Calculated properties

With r²SCAN, we obtain for Tb₂Ni₂In (Cmmm) an incompressibility of 85 GPa.